Simulation summary

r2SCAN meta-GGA predicts that rhombohedral Pt4Ta3C [No. 148] has a calculated density of 18.44 g/cm3, an energy relative to competing phases of 326 meV per atom, a cohesive energy Ec of 7.23 eV atom⁻¹ and a D(EF) of 0.72 per eV per atom.
r2SCAN meta-GGA gives monoclinic TaZr2Co2N5 [No. 8] a calculated density of 8.28 g/cm3 and a cohesive energy Ec of 6.37 eV atom⁻¹.
r2SCAN meta-GGA gives trigonal IrCo3Mn2 [No. 156] a calculated density of 10.49 g/cm3, an energy relative to competing phases of 156 meV per atom, a cohesive energy Ec of 4.70 eV atom⁻¹ and a D(EF) of 0.52 per eV per atom.
r2SCAN+U gives Cu3TcO4 [P-43m] a calculated density of 5.96 g/cm3 and an energy relative to competing phases of 194 meV per atom.